Calculated properties

## dissociation of aqueous [Cr(C₃H₃O₄)(H₂O)₄]²⁺ into [Cr(C₃H₂O₄)(H₂O)₄]⁺ and H⁺, ligand, in any protonation state: malonate
PBE0-D3(BJ)/SMD//B3LYP-D4 with 12 explicit outer waters results
remark: the same calculation in ωB97M-V/SMD missed its lab check; the method's mean absolute error on like measurements is 2.2 log units
pKa at 25 °C: -2.3

## the aqueous equilibrium [Hf(C3H2O4)2(H2O)3] ⇌ [Hf(C3H2O4)2(OH)(H2O)2]⁻ + H⁺, ligand, in any protonation state: malonate
PBE0-D3(BJ)/SMD//B3LYP-D4 with no outer waters and a literature proton hydration energy results
remark: the same calculation in ωB97M-V/SMD missed its lab check; the method's mean absolute error on like measurements is 4.1 log units
pKa at 25 °C: 1.4

## the aqueous equilibrium [Sn(C3H3O4)(H2O)3]⁺ ⇌ [Sn(C3H2O4)(H2O)2] + H2O + H⁺, ligand, in any protonation state: malonate
PBE0-D3(BJ)/SMD//B3LYP-D4 with no outer waters and a literature proton hydration energy results
remark: the same calculation in ωB97M-V/SMD missed its lab check; the method's mean absolute error on like measurements is 4.1 log units
pKa at 25 °C: -0.8

## H⁺ release in aqueous medium ([B(C₂H₄NO₂)(OH)₂] + H₂O ⇄ [B(C₂H₄NO₂)(OH)₃]⁻ + H⁺), ligand, in any protonation state: glycinate
LC-ωPBE-D3(BJ)/SMD//B3LYP-D4 with no outer waters and a literature proton hydration energy results
remark: the same calculation in ωB97M-V/SMD missed its lab check; the method's mean absolute error on like measurements is 4.1 log units
pKa at 25 °C: 14.2

## deprotonation of [MoOF(OH)₂(H₂O)₂] to [MoOF(OH)₃(H₂O)]⁻ and H⁺ in aqueous solution
LC-ωPBE-D3(BJ)/SMD//B3LYP-D4 with no outer waters and a literature proton hydration energy results
remark: the same calculation in ωB97M-V/SMD missed its lab check; the method's mean absolute error on like measurements is 4.1 log units
pKa at 25 °C: 4.8

## dissociation of aqueous [Ni(NH₂OH)(H₂O)₅]²⁺ into [Ni(NH₂OH)(OH)(H₂O)₄]⁺ and H⁺, ligand, in any protonation state: hydroxylamine
ωB97M-V/C-PCM//B3LYP-D4 with no outer waters and a literature proton hydration energy results
remark: the same calculation in ωB97M-V/SMD missed its lab check
pKa at 25 °C: 3.4

## reaction of [Ca(C₂H₄NO₂)(H₂O)₅]⁺ with H₂O in water to give [Ca(C₂H₄NO₂)(OH)(H₂O)₅] and H⁺, ligand, in any protonation state: glycinate
r²SCAN-D4/SMD//B3LYP-D4 with 12 explicit outer waters results
remark: the same calculation in ωB97M-V/SMD missed its lab check; the method's mean absolute error on like measurements is 2.6 log units
pKa at 25 °C: 9.6

## dissociation of [Bi(C₄H₅O₆)(H₂O)₇]²⁺ into [Bi(C₄H₄O₆)(H₂O)₅]⁺, H⁺ and 2 H₂O in water, ligand, in any protonation state: L-tartrate
r²SCAN-D4/SMD//B3LYP-D4 with 12 explicit outer waters results
remark: the same calculation in ωB97M-V/SMD missed its lab check; the method's mean absolute error on like measurements is 2.6 log units
pKa at 25 °C: -2.8

## aqueous equilibrium [Ce(C2H4O2)(OH)(H2O)7]³⁺ ⇌ [Ce(C2H3O2)(OH)(H2O)5]²⁺ + 2 H2O + H⁺, ligand, in any protonation state: acetate
r²SCAN-D4/SMD//B3LYP-D4 with 12 explicit outer waters results
remark: the same calculation in ωB97M-V/SMD missed its lab check; the method's mean absolute error on like measurements is 2.6 log units
pKa at 25 °C: -2.5

## aqueous [Ca(C₆H₅O₇)(H₂O)₅]⁻ ⇌ [Ca(C₆H₅O₇)(OH)(H₂O)₃]²⁻ + H₂O + H⁺, ligand, in any protonation state: citrate
ωB97M-V/C-PCM//B3LYP-D4 with no outer waters and a literature proton hydration energy results
remark: the same calculation in ωB97M-V/SMD missed its lab check
pKa at 25 °C: 16.9

## the aqueous equilibrium [Sr(C2H5O7P2)(H2O)7]⁻ ⇌ [Sr(C2H4O7P2)(H2O)5]²⁻ + 2 H2O + H⁺, ligand, in any protonation state: 1-hydroxyethane-1,1-diphosphonate
r²SCAN-D4/SMD//B3LYP-D4 with no outer waters and a literature proton hydration energy results
remark: the same calculation in ωB97M-V/SMD missed its lab check; the method's mean absolute error on like measurements is 4.0 log units
pKa at 25 °C: 13.1

## dissociation of aqueous [Ni(C₃H₄N₂)₂(H₂O)₄]²⁺ into [Ni(C₃H₄N₂)₂(OH)(H₂O)₃]⁺ and H⁺, ligand, in any protonation state: pyrazole
r²SCAN-D4/SMD//B3LYP-D4 with 12 explicit outer waters results
remark: the same calculation in ωB97M-V/SMD missed its lab check; the method's mean absolute error on like measurements is 2.6 log units
pKa at 25 °C: 5.9

## the aqueous equilibrium [Y(C4H5O6)(H2O)6]²⁺ ⇌ [Y(C4H4O6)(H2O)5]⁺ + H2O + H⁺, ligand, in any protonation state: L-tartrate
PBE0-D3(BJ)/SMD//B3LYP-D4 with 12 explicit outer waters results
remark: the same calculation in ωB97M-V/SMD missed its lab check; the method's mean absolute error on like measurements is 2.2 log units
pKa at 25 °C: -1.2

## deprotonation of [Co(C₂H₅O₇P₂)(H₂O)₃] to [Co(C₂H₄O₇P₂)(H₂O)₃]⁻ and H⁺ in aqueous solution, ligand, in any protonation state: 1-hydroxyethane-1,1-diphosphonate
ωB97M-V/SMD//B3LYP-D4 with no outer waters and a literature proton hydration energy results
remark: this method missed its lab check; the method's mean absolute error on like measurements is 4.1 log units; a ligand is largely a radical, so the oxidation state is only formal
pKa at 25 °C: -0.4
standard Gibbs energy of reaction at 25 °C: -2.3 kJ/mol

## the aqueous equilibrium [Ga(C2H3N3)2(H2O)4]³⁺ ⇌ [Ga(C2H3N3)2(OH)(H2O)3]²⁺ + H⁺, ligand, in any protonation state: 1,2,4-triazole
PBE0-D3(BJ)/SMD//B3LYP-D4 with 12 explicit outer waters results
remark: the same calculation in ωB97M-V/SMD missed its lab check; the method's mean absolute error on like measurements is 2.2 log units; a structure keeps a stray imaginary mode
pKa at 25 °C: -0.2

## reaction [Co(C₂O₄)(H₂O)₄]⁺(aq) ⇌ [Co(C₂O₄)(OH)(H₂O)₃](aq) + H⁺(aq), ligand, in any protonation state: oxalate
ωB97M-V/SMD//B3LYP-D4 with no outer waters and a literature proton hydration energy results
remark: this method missed its lab check; the method's mean absolute error on like measurements is 4.1 log units
pKa at 25 °C: -1.8
standard Gibbs energy of reaction at 25 °C: -10.0 kJ/mol

## aqueous-phase dissociation according to [Sr(C₂H₇O₇P₂)(H₂O)₇]⁺ ⇄ H⁺ + [Sr(C₂H₆O₇P₂)(H₂O)₅] + 2 H₂O, ligand, in any protonation state: 1-hydroxyethane-1,1-diphosphonate
ωB97M-V/C-PCM//B3LYP-D4 with no outer waters and a literature proton hydration energy results
remark: the same calculation in ωB97M-V/SMD missed its lab check
pKa at 25 °C: -5.4

## equilibrium [Y(C₂H₇O₇P₂)(H₂O)₆]²⁺ + H₂O ⇌ [Y(C₂H₆O₇P₂)(H₂O)₇]⁺ + H⁺ in aqueous solution, ligand, in any protonation state: 1-hydroxyethane-1,1-diphosphonate
ωB97M-V/C-PCM//B3LYP-D4 with no outer waters and a literature proton hydration energy results
remark: the same calculation in ωB97M-V/SMD missed its lab check
pKa at 25 °C: -7.7

## H⁺ release from [Bi(H₃SiO₄)(H₂O)₇]²⁺ yielding [Bi(H₃SiO₄)(OH)(H₂O)₅]⁺ + H₂O in water, ligand, in any protonation state: silicate
ωB97M-V/SMD//B3LYP-D4 with no outer waters and a literature proton hydration energy results
remark: this method missed its lab check; the method's mean absolute error on like measurements is 4.1 log units
pKa at 25 °C: -0.4
standard Gibbs energy of reaction at 25 °C: -2.4 kJ/mol

## the aqueous equilibrium [Zn(C10H13N2O8)]⁻ ⇌ [Zn(C10H12N2O8)]²⁻ + H⁺, ligand, in any protonation state: ethylenediaminetetraacetate
ωB97M-V/SMD//B3LYP-D4 with 12 explicit outer waters results
remark: this method missed its lab check; the method's mean absolute error on like measurements is 1.6 log units
pKa at 25 °C: 5.8
standard Gibbs energy of reaction at 25 °C: 33.3 kJ/mol

## deprotonation of [Hf(C₂H₄NO₂)₂(OH)₂(H₂O)] to [Hf(C₂H₄NO₂)₂(OH)₃]⁻ and H⁺ in aqueous solution, ligand, in any protonation state: glycinate
LC-ωPBE-D3(BJ)/SMD//B3LYP-D4 with no outer waters and a literature proton hydration energy results
remark: the same calculation in ωB97M-V/SMD missed its lab check; the method's mean absolute error on like measurements is 4.1 log units
pKa at 25 °C: 7.2

## the aqueous equilibrium [Bi(HSO4)(H2O)7]²⁺ ⇌ [Bi(SO4)(H2O)6]⁺ + H2O + H⁺, ligand, in any protonation state: sulfate
ωB97M-V/SMD//B3LYP-D4 with 12 explicit outer waters results
remark: this method missed its lab check; the method's mean absolute error on like measurements is 1.6 log units
pKa at 25 °C: -3.8
standard Gibbs energy of reaction at 25 °C: -21.6 kJ/mol

## reaction [Co(SO₄)(H₂O)₅]⁺(aq) ⇌ [Co(SO₄)(OH)(H₂O)₄](aq) + H⁺(aq), ligand, in any protonation state: sulfate
ωB97M-V/SMD//B3LYP-D4 with no outer waters and a literature proton hydration energy results
remark: this method missed its lab check; the method's mean absolute error on like measurements is 4.1 log units
pKa at 25 °C: -2.7
standard Gibbs energy of reaction at 25 °C: -15.4 kJ/mol

## the aqueous equilibrium [Ba(C6H6O7)(H2O)8] ⇌ [Ba(C6H5O7)(H2O)5]⁻ + 3 H2O + H⁺, ligand, in any protonation state: citrate
ωB97M-V/C-PCM//B3LYP-D4 with no outer waters and a literature proton hydration energy results
remark: the same calculation in ωB97M-V/SMD missed its lab check
pKa at 25 °C: 3.8